RaSi5PN9 (Cc, no. 9), point defect Cl_i / the study of a defect (r2SCAN, against HSE06's band edges) / defect formation energy for a midgap Fermi level, minimized over the allowed atomic chemical potentials: 5.92 eV / mid-gap formation enthalpy ΔHf of the Cl interstitial (Δμ_Cl = 0 relative to the element): 2.79 eV